First-principles data

We ran r²SCAN on P on Ru's site in amorphous Ru70Ta30 (mean over sites) (remark: this method missed its lab check; a learned potential made the glass; sites were chosen for an easy hop of the host's atom) and found that its activation energy of the vacancy hop relative to Ru's own (barrier difference less binding) is -0.35 eV.